Simulation summary

formula	symmetry	case	method	remark	ionization potential [eV]	expt.
(0 1 0) YInB$_2$N$_4$ surface	Cm	4.3 Å film	GGA-PBEsol	-	4.04	-
antimony oxybromide (SbOBr)	P4/nmm	2D sheet, 2 layers	HSE	-	7.26	-
Al2CS	R3m	(11-20) surface, 6.9 Å film	HSE06@PBE	-	5.42	-
Pb$_3$SnO$_4$	Pm	2D sheet, 2 layers	vdW-DF-C09	doubtful	4.84	-
MoSeTe	-	2D sheet	DFT-LDA	doubtful	5.75	-
BaCaF4	R-3m	(11-20) surface, 10.3 Å film	PBE0@PBE	-	8.51	-
BiSbSeTe$_2$	R3m	2D sheet, 2 layers	revPBE+D3(BJ)	doubtful	4.73	-
akimotoite (MgSiO3)	R-3	(10-11) surface, 8.0 Å film	GGA-PBE	-	5.49	-
Bi$_3$SbTeSe$_5$	-	2D sheet	HSE	-	6.04	-
AlIn$_5$TeSe$_3$S$_2$	-	2D sheet	HSE06@PBE	doubtful	6.19	-
(11$\bar{2}$0) Cd$_2$ZnTe$_3$ surface	P3m1	4.6 Å film	GGA-PBE	-	5.43	-
(11$\bar{2}$0) alpha-germanium telluride surface	R3m	10.4 Å film	GGA-PBEsol	-	4.73	-
indium phosphide (InP)	-	(1 1 0) surface, 6.3 Å film	revTPSS	-	5.21	ionisation energy = 5.69 eV ((110) face, photothreshold)
(11$\bar{2}$0) ordered Ga$_{0.2}$Al$_{0.8}$Sb surface	R3m	6.5 Å film	r²SCAN	-	5.09	-
Ge$_2$BiSb$_3$Te$_8$	Pm	2D sheet, 1 layer	HSE06@PBE	doubtful	4.66	-
Cs2Pt3S2Se2	Fmm2	(110) surface, 5.6 Å film	GGA-PBE	-	3.32	-